Calculated properties

[DFT (r2SCAN)] Ag1 Cu2 Pd1 Sc4 in R-3m, no. 166: unscreened Drude plasma energy = 5.04 eV, minimum unscreened plasma energy over polarizations = 4.97 eV, lowest-energy plasmon = 12.14 eV, −ε1/ε2 at 633 nm = 0.60, solar-weighted absorptance of an optically thick sample = 39 %, T_lum (film thickness 10 nm) = 56 %